Computed values

silanol-terminated SiO₂ (α-cristobalite, (101) face) with 4.9 single ≡Si–OH sites per nm², C atom (bonded to 3 H and Al; C-Al 1.96 Å) of intact adsorbed AlMe2Cl, coverage = 0.61/nm2 by PBEsol ΔSCF on r²SCAN+rVV10 geometries (remark: its lab check passed, but had no case like this) => core-level C 1s binding energy (from the vacuum level of the adsorbate-free surface, calibrated to one measured line) 289.08 eV
Ru(0001), with a quarter layer of O in hcp hollows (2×2), C atom (in C4H10Ga; bonded to 3 H and C; one of 2 alike) of reacted GaEt3 (split into C4H10Ga (on Ru) and C2H5 (on Ru)), coverage 0.99 per nm² by RPBE ΔSCF on r²SCAN+rVV10 geometries (remark: its lab check passed, but had no case like this; other products may be lower) => core-level C 1s binding energy (from the Fermi level, calibrated to one measured line) 284.11 eV
bare Mo(110) surface, C atom (in CH3; bonded to 3 H, and to 3 Mo of the surface; one of 2 alike) of reacted InMe3 (split into CH3In (on Mo) and 2 × CH3 (on Mo)), coverage = 0.89/nm2 by RPBE ΔSCF on r²SCAN+rVV10 geometries (remark: its lab check passed, but had no case like this; other products may be lower) => core-level C 1s binding energy (from the Fermi level, calibrated to one measured line) 284.25 eV